Calculations on intermetallic MnReNi4In2 in P4/mmm with PBE (remark: doubtful: the cell and its end members may not have kept one structure) yield an energy relative to the composition-weighted average of MnNi2In and ReNi2In in their Fm-3m forms of -35.61 meV/atom.